Simulation summary

When IrNiPd₄ (Amm2) is calculated with MS-PBEl (remark: doubtful: it includes the strain energy of another functional's geometry), the energy of mixing from IrNi5 and IrPd5 in the Amm2 structure is -19.90 meV/atom.